## Ca<sub>3</sub>Ce<sub>2</sub>ZrP<sub>6</sub> (C2/m, #12)
HSE06 results
calculated electronic band gap: 0.71 eV

## Rb<sub>2</sub>K<sub>2</sub>Sb<sub>2</sub>O<sub>5</sub> (Cm, #8)
HSE06 results
calculated electronic band gap: 4.14 eV

## ordered In<sub>0.5</sub>Ga<sub>0.5</sub>F<sub>2</sub> (C2/c, #15)
HSE06 results
calculated electronic band gap: 2.87 eV

## Mn<sub>3</sub>O<sub>2</sub>F<sub>4</sub> (P-1, #2)
HSE06 results
calculated electronic band gap: 1.49 eV

## MoB<sub>2</sub>O<sub>6</sub> (C2, #5)
HSE06 results
calculated electronic band gap: 4.19 eV

## Ta<sub>2</sub>Zn<sub>3</sub>Al (P6<sub>3</sub>/mmc, #194)
r²SCAN results
calculated electronic band gap: 0.00 eV

## Mo5Cr11 (Pm)
HSE06 results
calculated electronic band gap: 0.00 eV

## Ca<sub>2</sub>Mg<sub>2</sub>As<sub>3</sub> (C2/m, #12)
HSE06 results
calculated electronic band gap: 1.04 eV

## C<sub>16</sub>H<sub>11</sub>NO<sub>2</sub> (P-1, #2)
r2SCAN+rVV10 results
calculated electronic band gap: 2.48 eV

## Ba<sub>5</sub>Ti<sub>2</sub>N<sub>6</sub> (P-1, #2)
HSE06 results
calculated electronic band gap: 2.42 eV

## KCuCoSe<sub>3</sub> (P2<sub>1</sub>/m, #11)
HSE06 results
calculated electronic band gap: 0.00 eV

## RaGa<sub>2</sub>O<sub>4</sub> (P6<sub>3</sub>22, #182)
HSE06 results
calculated electronic band gap: 4.58 eV

## Na<sub>2</sub>AgBiBr<sub>6</sub> (R3, #146)
HSE06 results
calculated electronic band gap: 3.27 eV

## Cs<sub>2</sub>MgGeO<sub>4</sub> (Pc, #7)
HSE06 results
calculated electronic band gap: 5.43 eV

## C12H23N2P (Cmc21)
HSE06 results
calculated electronic band gap: 4.62 eV

## AgRhSnS<sub>4</sub> (Imma, #74)
HSE06 results
calculated electronic band gap: 1.65 eV

## Rb<sub>4</sub>YNp<sub>3</sub>S<sub>8</sub> (R-3m, #166)
HSE06 results
calculated electronic band gap: 1.48 eV

## Tl<sub>4</sub>Y<sub>3</sub>NpS<sub>8</sub> (R-3m, #166)
HSE06 results
calculated electronic band gap: 2.07 eV

## RuIr<sub>5</sub>Ga<sub>4</sub> (P4/mmm, #123)
r²SCAN results
calculated electronic band gap: 0.00 eV

## C<sub>13</sub>H<sub>13</sub>ClFNO<sub>6</sub> (P2<sub>1</sub>, #4)
r2SCAN+rVV10 results
calculated electronic band gap: 2.95 eV

## La<sub>2</sub>Br<sub>5</sub> (P2<sub>1</sub>/m, #11)
HSE06 results
calculated electronic band gap: 1.01 eV

## NaAg<sub>2</sub>NpCl<sub>8</sub> (P-1, #2)
HSE06 results
calculated electronic band gap: 0.48 eV

## Hf2PdCu3 (P4mm)
r²SCAN results
calculated electronic band gap: 0.00 eV

## La<sub>2</sub>CoMnO<sub>6</sub> (lanthanum cobalt manganite) (C2/m, #12)
HSE06 results
calculated electronic band gap: 2.30 eV